DFT results

1. ZrVF₆ (space group Fm3̄m, cubic): r2SCAN+U isochoric specific heat at 298 K 0.654 J/(g K)
2. La(CN₂)Br (space group P2₁/m, monoclinic): r2SCAN isochoric specific heat at 298 K 0.361 J/(g K)
3. Cu₄CoGe₂S₇ (space group C2, monoclinic): r2SCAN isochoric specific heat at 298 K 0.460 J/(g K)
4. rhombohedral PrZnPO: r2SCAN isochoric specific heat at 298 K 0.349 J/(g K)